- 8H-ZnS in P63mc, +1.2% biaxial strain in the (11-20) plane: r2SCAN+D4 theoretical minimum direct band gap 2.503 eV; vs experiment: unstrained ZnS (8H, P63mc): band gap 3.83 eV
- NbTiSi4 in F222, -3.6% uniaxial strain along [010], other dimensions held: LDA D(E) averaged from about 0.2 eV below to about 0.2 eV above EF 0.254 states/eV per atom
- Zn3HgSSe3 in Cm: LDA electron effective mass 0.07 mₑ
- NbZn2Tl in P4/mmm: optB88-vdW D(E) averaged from about 0.2 eV below to about 0.2 eV above EF 0.261 states/eV per atom, average vF 6.072 10⁵ m/s